a free-standing (111) film of 6 cation layers cut from polar orthorhombic (Pca21) ZrO2, polar axis c, with 1 × (OH⁻ added on the positive face and H⁺ added on the negative face), doped with 1 Si for Zr per 46 Å² cell, dopants in the outermost cation layer at the polarization's negative face by r2SCAN on r2SCAN+rVV10 geometries (remark: the same calculation in r2SCAN+rVV10 missed its lab check; includes a lasting rearrangement of the host) => Si segregation energy relative to the slab centre (negative if favourable) -1.352 eV per Si
free-standing HfO2 slab (parent phase: polar orthorhombic Pca21, orientation: (010), cation layers: 6), polar axis c, 2×1 cell, bare, doped with 1 Si for Hf per 53 Å² cell, dopants in the second cation layer at the face with the higher vacuum level before doping by r2SCAN on r2SCAN+rVV10 geometries (remark: the same calculation in r2SCAN+rVV10 missed its lab check) => Si segregation energy relative to the slab centre (negative if favourable) -0.371 eV per Si
a free-standing (101) film of 6 cation layers cut from anatase (I41/amd) TiO2, 2×1 cell, bare, doped with 1 Si for Ti per 39 Å² cell, dopants in the second cation layer by r2SCAN on r2SCAN+rVV10 geometries (remark: the same calculation in r2SCAN+rVV10 missed its lab check) => Si segregation energy relative to the slab centre (negative if favourable) -0.077 eV per Si